Computed values

Q: What does r²SCAN+rVV10 give for the reaction CH4(g) + H* → CH3* + H2(g) (exchange with a surface group; the two bonds swap partners) at a surface Si atom at a step's edge on hydrogen-terminated 4H-SiC (000-1) with bilayer-height steps (in-plane supercell area 2.62 nm²)?
A: The net Bader charge of the reacting Si atom at the saddle point is 2.89 e and the net Bader charge of the reacting C atom at the saddle point is -0.46 e.

Q: What does vdW-DF2 give for HF adsorbed at the bare (110) facet of RuO2 (coverage 0.85 per nm², reacted: split into F (on Ru) and H (on O), 1 F-H bond opened) (remark: the same calculation in r2SCAN+rVV10 missed its lab check)?
A: The E_ads for reactive adsorption from the gas phase (negative if exothermic) is -1.55 eV.

Task: estimate the r²SCAN on r²SCAN+rVV10 geometries result for one CO2 molecule in amorphous Si28B6P4O75 (BPSG, 3 B : 2 P : 14 Si) (deepest energy well in a single cell, centered 2.88 Å from the closest atom of the undisturbed matrix, with a closest contact of 2.71 Å between O and B) (remark: not checked against measurements; the glass is a bond-switching model).
Answer: solution energy E_sol (gas-phase reference, negative = bound) -0.07 eV

Q: What does harmonic transition-state theory on r²SCAN+rVV10//rev-vdW-DF2 give for the bond-breaking step that turns adsorbed C2H5 into adsorbed C2H4 plus hydrogen adatom on Ni/Si-terminated NiSi(111) (remark: the same calculation in rev-vdW-DF2 missed its lab check on barriers)?
A: The log10 of the forward rate constant in s⁻¹ at 200 °C is -2.8, the log10 of the forward rate constant in s⁻¹ at 300 °C is -0.2, the log10 of the forward rate constant in s⁻¹ at 400 °C is 1.6 and the log10(k_rev/s⁻¹) at 300 °C, per site at unit coverages is -2.7.

Q: What does DFT-PBEsol give for polar orthorhombic (Pca21) ZrO2 with uncompensated vacancies on 1.56% of the O sites (stress-free, Zr32O63 cell, uniform polarization reversal with the polar and spacer layers swapping roles) (remark: the same calculation in r2SCAN+rVV10 missed its lab check; real films switch at far lower fields)?
A: The forward-switching intrinsic E_c, from the steepest gradient of the energy–polarization path is 11.6 MV/cm and the intrinsic coercive field from the maximum slope of the switching path, backward is 9.0 MV/cm.

Task: estimate the HSE06-D3(BJ)//r²SCAN+rVV10 result for the reaction O-H* + Hf(OiPr)4 → O-Hf(OiPr)3* + iPrOH (Hf(OiPr)4 = tetraisopropoxohafnium) at a full inhibitor layer of bis(dimethylamino)dimethylsilane (bound by SiMe2(NMe2)2 + H* → SiC4H12N* + C2H7N; 2.1 per nm²) on amorphous SiO2 surface with an OH density of 4.1 nm⁻² (in-plane cell area 1.45 nm²) (remark: not checked against measurements; an unconfirmed saddle; one patch of a glass that a learned potential made; the slab has a lower form).
Answer: ΔE_TS (vs. separated reactants) -0.07 eV, reaction barrier from the adsorbed state 0.94 eV and increase in TS energy caused by the inhibitor, relative to the uninhibited surface, each at its best site 1.27 eV

Task: estimate the r²SCAN+rVV10 result for an unsupported 6-cation-layer slab model of the (100) surface of cubic fluorite CeO2 (Fm-3m) (1 NH3 adsorbed on each surface per 29 Å² cell) (remark: not checked against measurements).
Answer: average M–NH2 bond length for surface NH2 coordinated to 2 cations 2.47 Å, average Bader charge of surface NH2 bonded to 2 cations -0.54 e, average bond length of 2-fold coordinated surface O 2.12 Å, mean QTAIM charge of surface O with 2 nearest-neighbour cations -1.07 e, average bond length of 4-fold coordinated surface O 2.40 Å and mean QTAIM charge of surface O with 4 nearest-neighbour cations -1.22 e

Task: estimate the DD-RSH-CAM result for the point defect F_O in hafnon (HfSiO4) (remark: this method missed its lab check).
Answer: maximum stable charge state 1 e and lower limit of the stable charge states -1 e

Task: estimate the RPBE//r²SCAN+rVV10 result for the etch step HF(g) → F (on 1 Al) + H (on 1 O) (HF splitting its H-F bond, starting over Al and O) on bare α-Al2O3(1-102) (1.22 nm² cell) (remark: not checked against measurements).
Answer: E(product) − E(separated reactants) -1.75 eV

Task: estimate the r²SCAN+rVV10 result for a free-standing (111) film of 5 cation layers cut from polar orthorhombic (Pca21) ZrO2 (polar axis c, with 1 × (3 O replaced by 2 N) on each face per 46 Å² cell) (remark: not checked against measurements; it may have no barrier to the lower form; only metastable).
Answer: ⟨M–O⟩ bond length of 4-coordinated O at the negative polar (P⁻) termination 2.26 Å and average Bader charge of O bonded to 4 cations at the negative polar face -1.37 e

Q: What does r²SCAN+rVV10 give for the reaction SiMe3(NMe2) → C5H14NSi* + H* (by C-H scission; SiMe3(NMe2) = (dimethylamino)trimethylsilane) on bare TiC(100) (1.21 nm² cell) (remark: not checked against measurements)?
A: The E(adsorbed products) − E(separated reactants) is -0.18 eV.

Task: estimate the transition-state theory on rev-vdW-DF2//r²SCAN+rVV10 result for the reaction MoO2Cl2 → MoO2Cl* + Cl* on bare amorphous HfO2 surface (1.19 nm² supercell, gas pressure 10 Pa) (remark: this method missed its lab check on sticking probabilities; no saddle was found; one patch of a glass that a learned potential made; the path is probably at a poor site).
Answer: log10 of the forward rate per site in s⁻¹ at 250 °C, ignoring the reverse reaction 4.2